First-principles data

DFT-r2SCAN run on interstitial H in amorphous InGaZnO4, charge -1, as a hydroxyl whose O is bonded to Ga at 1.85 Å, Ga at 2.01 Å, with the next O 1.5 Å from H (remark: a learned potential made the glass; this method's wavenumbers just missed their lab check) finished: harmonic O–H stretch wavenumber = 2884 cm⁻¹, O–H bond distance = 1.006 Å, net Bader charge of H = 0.63 e